hexagonal Y₃Ge₅ (P6̄2c, no. 190); r2SCAN; reflectance at a wavelength of 450 nm: 52 %; reflectance at a wavelength of 550 nm: 59 %; reflectance at a wavelength of 633 nm: 56 %; reflectance at a wavelength of 650 nm: 56 %
RbSrLaBr6 (P-31c); r2SCAN+rVV10; calculated min. direct gap: 4.53 eV
orthorhombic Y₃InS₆ (Pnnm, no. 58); r2SCAN; conduction-band density-of-states effective mass: 0.70 m_e; conduction band effective density of states N_c at 300 K: 1.5e+19 cm^-3; energy separation to the next conduction band: 0.00 eV; hole effective mass: 1.4 m_e; hole density-of-states effective mass: 1.5 m_e; effective density of states in the valence band at 300 K: 4.7e+19 cm^-3
ZrTiMoO6 (Pc); r2SCAN+U; paramagnetic Curie–Weiss temperature: 9.6 K
Cs2NbOF5 (I4mm); r2SCAN; formation energy per atom: -3.25 eV/atom
Sc2GeSb (Cmcm); r2SCAN; Sc 3d partial density of states at the Fermi level per eV per Sc atom: 0.47; Ge 4s partial density of states at the Fermi level per eV per Ge atom: 0.004; Ge 4p partial density of states at the Fermi level per eV per Ge atom: 0.25; Sb 5s partial density of states at the Fermi level per eV per Sb atom: 0.001; Sb 5p partial density of states at the Fermi level per eV per Sb atom: 0.078
cubic BaCaAgBi (F4̄3m, no. 216); r2SCAN+rVV10; VB1–VB2 splitting: 1.60 eV
monoclinic K₅SrTaP₄ (Cc, no. 9); r2SCAN+rVV10; energy above the hull (EAH): 0.0 meV/atom; cohesive energy of the solid: 3.42 eV/atom; density: 2.89 g/cc; formation energy with SOC: -0.775 eV/atom